Computed values

clean Cu(111), surface Cu atom (bonded to 9 Cu, and to Sn of the adsorbate; 0.1 Å below the adsorbate-free surface's top heavy atom) beside reacted SnI4 (split into I2Sn (on Cu) and 2 × I (on Cu)), coverage 1.14 per nm²
functional: PBEsol ΔSCF on r²SCAN+rVV10 geometries
remark: its lab check passed, but had no case like this; other products may be lower
binding energy of the Cu 2p3/2 photoemission line (zero at the Fermi level, calibrated using one measured line): 933.02 eV
ΔBE(Cu 2p3/2) vs. the substrate peak: 0.21 eV